## gaseous BCl2(OSiH3)⁻, doublet, anion of: dichloro(siloxy)borane
ωB97X-D3(BJ) results
remark: the ion is at best metastable
B-Cl distance (center to ligand): 1.866 Å
B-O distance: 1.429 Å
Cl-B-Cl angle: 111 degrees
Cl-B-O angle: 113 degrees

## gaseous BCl(OH)⁻, singlet, in loosely held pieces, anion of: chloro(hydroxo)boron
ωB97X-D3(BJ) results
B-Cl distance: 3.954 Å
B-O distance: 1.253 Å

## pre-reactive complex for gas-phase ligand exchange between SiCl(CH3)3 and BH3 to form SiH(CH3)3 and BH2Cl, singlet
ωB97X-D3(BJ) results
B-Cl distance (bond that the reaction forms): 2.23 Å
B-Cl Mayer bond order (bond that the reaction forms): 0.42

## the transition state of the gas-phase ligand exchange WCl6 + BH3 → WHCl5 + BH2Cl, singlet path, step 1 of 2
ωB97X-V results
B-Cl distance (bond that the reaction forms): 2.09 Å
B-Cl Mayer bond order (bond that the reaction forms): 0.52

## vapor-phase conversion of BCl3 and AlH3 into BHCl2 and AlH2Cl by exchange of ligands
ωB97X-D3(BJ) results
B-Cl distance (reacting bond in the first reactant): 1.74 Å
B-Cl Mayer bond order (reacting bond in the first reactant): 1.33
Hirshfeld charge on the B in the first reactant: 0.16 e
Al-H distance (reacting bond in the second reactant): 1.59 Å
Al-H Mayer bond order (reacting bond in the second reactant): 0.95
Hirshfeld charge on the Al in the second reactant: 0.49 e

## an intermediate of the gas-phase ligand exchange BCl3 + AlI3 → BCl2I + AlClI2, singlet, with both the old and the new bonds
ωB97X-D3(BJ) results
B-Cl distance (bond that the reaction breaks): 1.96 Å
B-Cl Mayer bond order (bond that the reaction breaks): 0.80
Al-I distance (bond that the reaction breaks): 2.58 Å
Al-I Mayer bond order (bond that the reaction breaks): 0.79
B-I distance (bond that the reaction forms): 2.35 Å
B-I Mayer bond order (bond that the reaction forms): 0.78

## gaseous BCl3, name: boron trichloride
ωB97X-D3(BJ) results
B-Cl distance (center to ligand): 1.739 Å
Cl-B-Cl angle: 120 degrees

## gas-phase protonolysis TS for BCl3 + CH3OH → BCl2OCH3 + HCl, singlet path
ωB97X-D3(BJ) results
B-Cl distance (breaking bond): 2.31 Å
B-Cl Mayer bond order (breaking bond): 0.56
H-O distance (breaking bond): 1.21 Å
H-O Mayer bond order (breaking bond): 0.41
B-O distance (forming bond): 1.47 Å
B-O Mayer bond order (forming bond): 0.95

## gaseous BCl2(NHMe)⁺, doublet, cation of: dichloro(methylamino)borane
ωB97X-D3(BJ) results
B-Cl distance (center to ligand): 1.704 Å
B-N distance: 1.522 Å
Cl-B-Cl angle: 127 degrees
smallest Cl-B-N angle: 115 degrees
largest Cl-B-N angle: 118 degrees

## the transition state of the gas-phase addition MoOCl4 + BCl3 → Mo(BCl2O)Cl5, singlet path, step 2 of 2
ωB97X-D3(BJ) results
B-Cl distance (bond that the reaction breaks): 2.46 Å
B-Cl Mayer bond order (bond that the reaction breaks): 0.26
Mo-Cl distance (bond that the reaction forms): 2.42 Å
Mo-Cl Mayer bond order (bond that the reaction forms): 0.92
B-O distance (bond that the reaction forms): 1.42 Å
B-O Mayer bond order (bond that the reaction forms): 0.95